Calculated properties

CSe in No. 198 was studied in r²SCAN+rVV10 (remark: without LO-TO splitting), where its highest Γ-point phonon frequency equals 1029 cm^-1. Within r²SCAN+D3(BJ), 1T-PtSe₂ in No. 164 (+0.5% uniaxial strain along [11-20]) (remark: without LO-TO splitting) is found to have a highest Γ-point phonon frequency of 228 cm^-1. Within HSE06, GdKTe₂ in No. 166 (remark: without LO-TO splitting) is found to have a highest Γ-point phonon frequency of 149 cm^-1. Nb₂HfO₄ in No. 141 was studied in PET-OMat-S (machine-learned potential) (remark: doubtful: this method may have relaxed the cell to another structure than the given one; without LO-TO splitting), where its highest Γ-point phonon frequency equals 628 cm^-1. Zn₃Pt₂Sc in No. 191 (+0.5% biaxial strain in the (0001) plane) was studied in HSE06 (remark: without LO-TO splitting), where its highest Γ-point phonon frequency equals 287 cm^-1. Within MEAM (force field), B2 MnNi in No. 221 (+4.5% uniaxial strain along [001]) (remark: without LO-TO splitting) is found to have a highest Γ-point phonon frequency of 336 cm^-1. Within BLYP, NaRuF6 in R-3 (+1% biaxial strain in the (0001) plane) (remark: doubtful: the cell may not be fully relaxed; without LO-TO splitting) is found to have a highest Γ-point phonon frequency of 617 cm^-1. Within r²SCAN, HgCdTe2 in Pmc21 (remark: without LO-TO splitting) is found to have a highest Γ-point phonon frequency of 147 cm^-1. Within MACE-MPA-0 (machine-learned potential), ZnHg₂BeTe₄ in No. 160 (remark: without LO-TO splitting) is found to have a highest Γ-point phonon frequency of 459 cm^-1. Within GGA-PBEsol, KI₂ in No. 12 (remark: without LO-TO splitting) is found to have a highest Γ-point phonon frequency of 166 cm^-1. Within r²SCAN+rVV10, MgSnSe₂ in No. 186 (+1.6% uniaxial strain along [1-100]) (remark: without LO-TO splitting) is found to have a highest Γ-point phonon frequency of 305 cm^-1. Within r²SCAN, MoLaN₃ in No. 26 (remark: without LO-TO splitting) is found to have a highest Γ-point phonon frequency of 930 cm^-1.